We ran DFT-LDA on a neutral N vacancy defect (site 4 of 6) in Ga2AlN3 (Pm, #6) (48-atom supercell, referenced to the pure elements) (remark: doubtful: it includes the strain energy of another functional's geometry) and found that its formation energy is 5.90 eV.

When a neutral O vacancy defect in fluorite plutonium dioxide (supercell size: 24 atoms, chemical potential limit: O-rich) is calculated with HSE06 hybrid DFT (remark: doubtful: it includes the strain energy of another functional's geometry), the formation energy is -0.61 eV.

When a neutral O vacancy defect (site 1 of 4) in MgV3O4F4 (Pm, #6) (24-atom supercell, referenced to the pure elements) is calculated with r2SCAN meta-GGA, the formation energy is 5.81 eV.

When a neutral Al vacancy in TiFeNiAl (F-43m) (32-atom cell, from the pure elements) is calculated with MS-PBEl (remark: doubtful: it includes the strain energy of another functional's geometry), the formation energy is 4.16 eV.

When a neutral Pd vacancy defect (8-fold site) in Pd8AuSn6 (R-3, #148) (30-atom supercell, referenced to the pure elements) is calculated with r2SCAN meta-GGA, the formation energy is 0.98 eV.

When neutral Se on the S site (site 1 of 2) in Sc4AuSeS2 (P2/m, #10) (32-atom supercell, referenced to the pure elements) is calculated with DFT (PBEsol), the formation energy is 0.70 eV.

We ran DFT (PBEsol) on a neutral Pd vacancy defect in Hf3Pd4Bi2Sb2 (Fmm2, #42) (33-atom supercell, referenced to the pure elements) and found that its formation energy is 1.94 eV.

When the neutral O interstitial in Na2PdH4 (I4/mmm, #139) (28-atom supercell, referenced to the pure elements) is calculated with SevenNet-l3i5+D3(BJ) (machine-learned potential), the formation energy is -2.02 eV.

When a neutral Sr vacancy defect (10-fold site) in Sr2ZnAsBi (Cmc2_1, #36) (30-atom supercell, referenced to the pure elements) is calculated with r²SCAN+D3(BJ)+SOC (remark: doubtful: it includes the strain energy of another functional's geometry), the formation energy is 3.94 eV.

We ran HSE06 hybrid DFT on a neutral vanadium vacancy defect (site 2 of 4) in V15Al (Pm-3m, #221) (supercell size: 32 atoms, chemical potential limit: V-rich) (remark: doubtful: it includes the strain energy of another functional's geometry) and found that its formation energy is 2.32 eV.

When a neutral O vacancy defect (site 2 of 4) in MgFeCr4O8 (Imm2, #44) (28-atom supercell, referenced to the pure elements) is calculated with DFT (PBEsol), the formation energy is 4.67 eV.

When a neutral Lu vacancy defect in LuAg4 (C2/m, #12) (supercell size: 30 atoms, chemical potential limit: Ag-rich) is calculated with r2SCAN meta-GGA, the formation energy is 1.25 eV.

When neutral Ta on the Nb site in TaNb4Si3 (C2/c, #15) (32-atom supercell, referenced to the pure elements) is calculated with SOGGA (remark: doubtful: it includes the strain energy of another functional's geometry), the formation energy is 0.15 eV.

We ran r2SCAN meta-GGA on neutral Ge on the As site in Cs2GeAs2 (Ibam, #72) (30-atom supercell, referenced to the pure elements) and found that its formation energy is 1.31 eV.

We ran DFT (PBEsol) on neutral In on the Ga site (site 1 of 4) in MgIn2Ga9 (P4/mmm, #123) (24-atom supercell, referenced to the pure elements) and found that its formation energy is 0.26 eV.

When a neutral I vacancy defect (site 2 of 2) in CuGaCl2I2 (P1, #1) (36-atom supercell, referenced to the pure elements) is calculated with SCAN+rVV10 (remark: doubtful: it includes the strain energy of another functional's geometry), the formation energy is 2.46 eV.

We ran PET-OMAD-S (machine-learned potential) on neutral S on the Pb site in Pb2Sn2S3Te (P-1, #2) (32-atom supercell, referenced to the pure elements) and found that its formation energy is 1.83 eV.

When a neutral Pt vacancy in Pt2BiSb (P-6m2) (32-atom cell, from the pure elements) is calculated with DFT (PBEsol), the formation energy is 0.59 eV.

When a neutral In self-interstitial in MgCdIn4O8 (R3m, #160) (28-atom supercell, referenced to the pure elements) is calculated with r2SCAN meta-GGA, the formation energy is 4.37 eV.

We ran PET-OMat-S (machine-learned potential) on a neutral Mo-on-Ir antisite in Mo6IrCu (Pm-3) (32-atom cell, from the pure elements) and found that its formation energy is 1.42 eV.

We ran DFT (PBEsol) on a neutral O vacancy defect (site 8 of 8) in SrUSe2O8 (P-1, #2) (24-atom supercell, referenced to the pure elements) and found that its formation energy is 2.59 eV.

When the neutral Kr interstitial in PdCuP2O7 (C2, #5) (33-atom supercell, referenced to the pure elements) is calculated with MACE-MPA-0 (machine-learned potential) (remark: not the ground state), the formation energy is 2.71 eV.

We ran DFT (PBEsol) on a neutral Sn vacancy defect (6-fold site) in KNaSn2Cl6 (R3, #146) (40-atom supercell, referenced to the pure elements) and found that its formation energy is 2.26 eV.

We ran HSE06 hybrid DFT on a neutral Si self-interstitial in ordered Ge3.5Si3.5C (Cm, #8) (32-atom supercell, referenced to the pure elements) (remark: doubtful: it includes the strain energy of another functional's geometry) and found that its formation energy is 1.40 eV.

We ran DFT (PBEsol) on neutral C on the Ge site (site 1 of 4) in Ge2Si3C2 (Cm, #8) (42-atom supercell, referenced to the pure elements) and found that its formation energy is -1.08 eV.

We ran BLYP on a neutral Al vacancy defect (site 3 of 3) in GaAl5PAs5 (R3, #146) (24-atom supercell, referenced to the pure elements) (remark: doubtful: it includes the strain energy of another functional's geometry) and found that its formation energy is 3.92 eV.

When a neutral Sn vacancy in SnSi5 (Cmc21) (36-atom cell, Si-rich) is calculated with PET-OMat-S (machine-learned potential), the formation energy is 3.47 eV.

We ran rVV10 on a neutral H interstitial in CoI3 (C2/m) (32-atom cell, I-rich) and found that its formation energy is 0.88 eV.

When a neutral Si vacancy defect (site 1 of 5) in GeSi11 (P31m, #157) (supercell size: 36 atoms, chemical potential limit: Ge-rich) is calculated with LAK (remark: doubtful: it includes the strain energy of another functional's geometry), the formation energy is 4.38 eV.

When neutral Zn on the Ni site (site 2 of 2) in Ni6ZnSn (P-6m2, #187) (24-atom supercell, referenced to the pure elements) is calculated with DFT (PBEsol), the formation energy is -0.27 eV.

When neutral Cu on the As site (4-fold site) in Ca2AgCu4As3 (P-4m2, #115) (30-atom supercell, referenced to the pure elements) is calculated with optPBE-vdW (remark: doubtful: it includes the strain energy of another functional's geometry), the formation energy is 0.88 eV.

We ran r²SCAN+D3(BJ) on neutral Cu on the Hf site in Hf3PtCu2Zn3 (P31m, #157) (27-atom supercell, referenced to the pure elements) (remark: doubtful: it includes the strain energy of another functional's geometry) and found that its formation energy is 2.01 eV.